Calculated properties

Compound & System & Method & Remark & Isotropic ¹H HFCC [MHz] & Principal value of A(¹H) with the smallest magnitude [MHz] & Principal hyperfine parameter A_ii of ¹H (second largest in magnitude) [MHz] & ¹H HFCC (largest-magnitude principal component) [MHz] \\
\hline
melt-quenched amorphous InGaZnO4 (quench rate 3 K/ps) & H atom (neighbours Zn at 1.67 Å (which has 4 O), Zn at 1.71 Å (3 O); nearest O at 2.26 and 2.35 Å) with the most spin in its sphere at interstitial H (charge 0; as H on metal; nearest metals Zn at 1.7 Å, Zn at 1.7 Å, Ga at 2.8 Å, In at 3.1 Å and In at 3.2 Å) & r2SCAN & a learned potential made the glass; the structure isn't a minimum in HSE06; this form is never the stable one in HSE06 & 681 & 678 & 680 & 684 \\